When Ti3Ni4Ge2SnSi (Imm2, orthorhombic) is calculated with r2SCAN, the volume is 14.2 Å^3/atom.